Calculated properties

r²SCAN+rVV10 run on Ba2LuInSe5 in Cmc21, at 600 K finished: κ-weighted median phonon group velocity for transport along the least conductive direction = 1.3 km s⁻¹, median phonon lifetime (heat-carrying modes, minimum-κ direction) = 11 ps